First-principles data

1. P solute at the Σ5(310)[001] STGB in fcc Cu, most stable site, one solute atom per 0.81 nm²: DFT (r2SCAN) distance from the P solute to the nearest Cu atom 2.24 Å, QTAIM charge of the P solute -0.57 e, V_Voronoi of the P solute 11.6 Å³
2. P in place of Cu at the Σ = 5 (310) symmetric tilt grain boundary (tilt axis [001]) in θ-CuAl2, most stable site, one solute atom per 0.91 nm²: DFT (r2SCAN) distance from the P solute to the nearest Cu atom 2.31 Å, distance from the P solute to the nearest Al atom 2.35 Å, QTAIM charge of the P solute -2.24 e, V_Voronoi of the P solute 14.2 Å³